First-principles data

| Compound | Symmetry | Method | La 5d contribution to N(E$_F$) in states per eV per La atom | La 4f contribution to N(E$_F$) in states per eV per La atom | Al 3p contribution to N(E$_F$) in states per eV per Al atom | I 5p contribution to N(E$_F$) in states per eV per I atom |
|---|---|---|---|---|---|---|
| Al$_2$ILa$_2$ | #194 | r2SCAN+rVV10 | 0.67 | 0.054 | 0.11 | 0.026 |